{"compound": "ScPtP", "space_group": "P-6m2", "method": "HSE06", "theoretical Eg^SOC [eV]": 0.00}
{"compound": "La2Au5Al5", "space_group": "Pmmm", "method": "r²SCAN", "theoretical Eg^SOC [eV]": 0.00}
{"compound": "AgPb₅Br₁₂", "space_group": "C2/m", "method": "HSE06", "theoretical Eg^SOC [eV]": 0.96}
{"compound": "Y4AuS2", "space_group": "Cmcm", "method": "r²SCAN", "theoretical Eg^SOC [eV]": 0.00}